DFT results

r²SCAN predicts that scandium manganese selenide (Sc2MnSe4) (Fd-3m) has a calculated widest gap near the Fermi level of 0.794 eV and a calculated gap between filled and empty levels of 0.794 eV.
r²SCAN predicts that a neutral F vacancy (site 1 of 3) in MgZn3F8 (Immm) (36-atom cell) has a calculated widest gap near the Fermi level of 3.135 eV and a calculated gap between filled and empty levels of 0.442 eV.
GLLB-SC gives a V_{O}^{0} center (next to 2 Hf) in hafnium zirconium oxide (HfZrO4) (P-4m2) (24-atom simulation cell) a calculated widest gap near the Fermi level of 2.970 eV and a calculated gap between filled and empty levels of 2.675 eV.
HSE06 gives a neutral H vacancy in SrH2 (Fm-3m) (24-atom cell) a calculated widest gap near the Fermi level of 2.240 eV and a calculated gap between filled and empty levels of 0.000 eV.